First-principles data

At the r2SCAN+D3(BJ) level, a strontium atom occupying a bismuth lattice site (Sr$_{\mathrm{Bi}}$) (site 3 of 3) in tsumoite (BiTe) (1 in 18) shows a lattice parameter along the a axis of 4.413 Å, a unit cell dimension c of 24.83 Å, an average distance from the impurity site to the 3 nearest atoms of 3.338 Å and a relative change in volume per atom of 0.642 %. At the r2SCAN level, intermetallic Zr$_{2}$PdAl$_{3}$ (space group P6$_{3}$/mmc) shows a lattice parameter along the a axis of 5.355 Å, a unit cell dimension c of 8.350 Å, a crystal density of 5.923 g/cm3, an avg. NN distance r$_{NN}$ of 2.750 Å and a shortest interatomic distance of 2.613 Å. At the r2SCAN level, B substituting for Si (site 10 of 10) in Sn2Si5 (space group P1) (1 in 20) shows a lattice parameter along the a axis of 3.950 Å, a unit cell dimension b of 9.084 Å, a unit cell dimension c of 9.951 Å, an average distance from the impurity site to the 4 nearest atoms of 2.104 Å and a relative change in volume per atom of -3.323 %. At the r2SCAN level, a manganese atom occupying a cobalt lattice site (Mn$_{\mathrm{Co}}$) in TlCoB$_{2}$O$_{6}$ (space group R-3) (1 in 4) (remark: doubtful: the cells may be in different spin or electronic states, so their differences needn't come from the stated change) shows a lattice parameter along the a axis of 4.772 Å, a unit cell dimension c of 15.27 Å and a relative change in volume per atom of 5.126 %. According to PBEsol, a thin film exposing the (001) face of Ti$_{2}$NbGe$_{6}$ (titanium niobium germanide) (about 14 Å thick ({0001} on the underlying hexagonal axes)) has a lattice parameter along the a axis of 4.901 Å, a unit cell dimension b of 8.475 Å, an avg. NN distance r$_{NN}$ of 2.631 Å and a thickness between the outermost atoms of 11.44 Å. According to PBEsol, intermetallic Pd$_{2}$Cu$_{7}$Sn$_{3}$ (space group Imm2) has a lattice parameter along the a axis of 3.836 Å, a unit cell dimension b of 11.55 Å, a unit cell dimension c of 7.702 Å, a crystal density of 9.862 g/cm3, an avg. NN distance r$_{NN}$ of 2.683 Å and an average bond length from Sn to its 12 closest atoms of 2.720 Å. At the r2SCAN level, a mercury atom occupying an indium lattice site (Hg$_{\mathrm{In}}$) in InGaO$_{3}$ II (1 in 8) shows a lattice parameter along the a axis of 3.327 Å, a unit cell dimension c of 12.09 Å, an average distance from the impurity site to the 6 nearest atoms of 2.280 Å and a relative change in volume per atom of 0.795 %. According to r2SCAN, a sulfur atom occupying an oxygen lattice site (S$_{\mathrm{O}}$) (site 2 of 3) in Sr$_{2}$Sn$_{3}$O$_{8}$ (strontium tin oxide) (space group C2/m) (1 in 16) has a lattice parameter along the a axis of 12.21 Å, a unit cell dimension b of 6.539 Å, a unit cell dimension c of 5.417 Å, an average distance from the impurity site to the 2 nearest atoms of 2.467 Å and a relative change in volume per atom of 2.864 %. At the r2SCAN level, ZrSn$_{3}$S$_{6}$Te$_{2}$ (space group Cm) shows a lattice parameter along the a axis of 13.28 Å, a unit cell dimension b of 7.962 Å and a unit cell dimension c of 13.06 Å. At the r2SCAN level, a gallium atom occupying a zinc lattice site (Ga$_{\mathrm{Zn}}$) in ZnPbF$_{6}$ (zinc lead fluoride) (space group R-3) (1 in 4) shows a lattice parameter along the a axis of 5.189 Å, a unit cell dimension c of 14.35 Å, an average distance from the impurity site to the 6 nearest atoms of 1.897 Å and a relative change in volume per atom of 0.874 %. At the r2SCAN level, a ruthenium atom occupying a titanium lattice site (Ru$_{\mathrm{Ti}}$) (15-fold site) in hexagonal Ti$_{5}$Si$_{3}$ (1 in 20) shows a lattice parameter along the a axis of 7.438 Å, a unit cell dimension c of 5.100 Å, an average distance from the impurity site to the 15 nearest atoms of 2.962 Å and a relative change in volume per atom of -0.971 %. According to r2SCAN, Sb substituting for Ge in Sr3GeO (space group Pnma) (25% Sb) has a lattice parameter along the a axis of 7.138 Å, a unit cell dimension b of 10.19 Å, a unit cell dimension c of 7.138 Å, an average distance from the impurity site to the 8 nearest atoms of 3.516 Å and a relative change in volume per atom of 0.644 %. According to r2SCAN, a phosphorus atom occupying a carbon lattice site (P$_{\mathrm{C}}$) (site 2 of 2) in Hf$_{5}$C$_{3}$Sn$_{2}$ (space group C2/m) (1 in 9) has a lattice parameter along the a axis of 5.830 Å, a unit cell dimension b of 3.367 Å, a unit cell dimension c of 17.19 Å, an average distance from the impurity site to the 6 nearest atoms of 2.469 Å and a relative change in volume per atom of 2.495 %. According to PBEsol, intermetallic IrCo (space group I4$_{1}$/amd) has a lattice parameter along the a axis of 3.618 Å, a unit cell dimension c of 7.414 Å, a crystal density of 17.19 g/cm3, an avg. NN distance r$_{NN}$ of 2.558 Å and a shortest interatomic distance of 2.558 Å. According to HSE06, Mg2ScTaO6 (space group R3) has a lattice parameter along the a axis of 5.200 Å and a unit cell dimension c of 14.04 Å. According to r2SCAN, In$_{4}$Al$_{3}$P$_{2}$As$_{5}$ (space group P1) has a lattice parameter along the a axis of 4.133 Å, a unit cell dimension b of 7.169 Å and a unit cell dimension c of 12.45 Å. At the r2SCAN level, Cd substituting for Ag in Fr3Ag3Sb2 (space group R-3m) (1 in 12) shows a lattice parameter along the a axis of 6.838 Å, a unit cell dimension c of 23.55 Å, an average distance from the impurity site to the 2 nearest atoms of 2.744 Å and a relative change in volume per atom of 0.436 %. At the r2SCAN level, a zinc atom occupying a nickel lattice site (Zn$_{\mathrm{Ni}}$) in intermetallic Ni$_{4}$CuIn (space group F-43m) (1 in 16) (remark: not the ground state; doubtful) shows a lattice parameter along the a axis of 6.690 Å, an average distance from the impurity site to the 6 nearest atoms of 2.362 Å and a relative change in volume per atom of 1.211 %. According to HSE06, a selenium atom occupying an oxygen lattice site (Se$_{\mathrm{O}}$) (next to 2 Sb and 1 Sc) in ScSbO$_{4}$ (space group C2/c) (1 in 16) has a lattice parameter along the a axis of 6.825 Å, a unit cell dimension b of 11.06 Å, a unit cell dimension c of 4.991 Å, an average distance from the impurity site to the 3 nearest atoms of 2.538 Å and a relative change in volume per atom of 8.222 %. According to r2SCAN, InGa$_{3}$AsSb$_{3}$ (space group R3m) has a lattice parameter along the a axis of 4.333 Å and a unit cell dimension c of 42.61 Å. According to r2SCAN, CdHg3SeTe3 (space group R3m) has a lattice parameter along the a axis of 9.143 Å and a unit cell dimension c of 11.23 Å. At the r2SCAN level, Cr substituting for Nb (site 1 of 3) in Nb3MoAl2C2 (space group P3m1) (1 in 12) shows a lattice parameter along the a axis of 3.080 Å, a unit cell dimension c of 13.65 Å, an average distance from the impurity site to the 3 nearest atoms of 2.027 Å and a relative change in volume per atom of -1.456 %. At the r2SCAN level, a silver atom occupying a palladium lattice site (Ag$_{\mathrm{Pd}}$) in intermetallic BaPdZn$_{2}$ (space group Cmcm) (1 in 8) shows a lattice parameter along the a axis of 4.201 Å, a unit cell dimension b of 11.63 Å, a unit cell dimension c of 7.731 Å, an average distance from the impurity site to the 6 nearest atoms of 2.667 Å and a relative change in volume per atom of 0.793 %. According to r2SCAN+D3(BJ), ZrSn4S10 (space group C2/m) has a lattice parameter along the a axis of 22.36 Å, a unit cell dimension b of 3.659 Å, a unit cell dimension c of 8.763 Å, a crystal density of 4.257 g/cm3, an avg. NN distance r$_{NN}$ of 2.562 Å and a β angle of the conventional unit cell of 105.2 °.